r2SCAN meta-GGA run on LuAP (space group Pnma), (112) surface plane finished: surface energy per unit area = 1.74 J m⁻²
r2SCAN+rVV10 run on RbTl2BiSe3 (space group P2_13), (110) surface plane finished: surface energy per unit area = 0.34 J m⁻²
r2SCAN+rVV10 run on Mg4In5 (space group Cmmm), (010) surface finished: surface energy per unit area = 0.71 J m⁻²
r2SCAN meta-GGA run on MgZr2Cu2 (space group P4/mbm), (110) surface finished: surface energy per unit area = 1.71 J m⁻²